amorphous InGaZnO4 (cooled at 270 K/ps), O atom (bonded to 2 In, 1 Ga and 1 Zn; 3.55 Å from the defect) at interstitial H (charge +1; as a hydroxyl; nearest metals Zn at 2.5 Å, In at 2.8 Å, In at 2.8 Å, Ga at 3.0 Å and In at 3.1 Å)
functional: r²SCAN
remark: not checked against measurements; a learned potential made the glass; without the cell's charged background, about 0.2 eV higher per unit of positive charge; with the core hole its sign may differ
initial-state O 1s binding-energy shift (relative to its element's mean in the defect-free film): 0.36 eV
initial-state O 1s binding-energy shift (relative to the same atom without the defect): 0.43 eV